Computed values

Q: What does PBEsol on HSE06 geometries give for Os on Hf's site in monoclinic HfO2 (space group P21/c) (charge +2, spin 1, about C1 symmetry, nucleus: O with 1 Os at 2.01 Å and 3 Hf at 2.19 to 2.32 Å, 2.01 Å from the atom with the most spin)?
A: The isotropic hyperfine interaction with the oxygen-17 nucleus is -2.07 MHz, the electron–nuclear dipolar coupling constant T for ¹⁷O (A∥ = A_iso + 2T) is -4.09 MHz, the ¹⁷O quadrupole coupling constant is -5.20 MHz and the Voronoi spin population of the atom is 0.080 electrons.